Calculated properties

compound  symmetry  theory  largest atomic moment [μB]  magnetisation [T]  size of the spin polarisation at Fermi level [%]  lead of parallel spins over the best other order [meV per magnetic atom]
orthorhombic NiCr(CN2)2  Pnnm  r2SCAN+rVV10  2.86  0.29  100  -138